Computed values

crystal  space group  functional  remark  energy per atom referenced to the CsCl-type structure [meV/atom]
MnCo  R-3m  WC  not the ground state; doubtful: it includes the strain energy of another functional's geometry  73.49
TaCu  R-3m  HSE12s  doubtful: it includes the strain energy of another functional's geometry  91.18
YRu  P63/mmc  RPA@r²SCAN  -  42.79
NiAl (nickel monoaluminide)  R-3m  HSE03  doubtful: it includes the strain energy of another functional's geometry  276.4
tetrataenite (FeNi)  -  WC  doubtful: it includes the strain energy of another functional's geometry  -166.1
ThBi  P63/mmc  LDA  doubtful: it includes the strain energy of another functional's geometry  105.8
PdIn  P6/mmm  MS2  doubtful: it includes the strain energy of another functional's geometry  55.69
VNi  Pmma  HSE06  doubtful: it includes the strain energy of another functional's geometry  99.47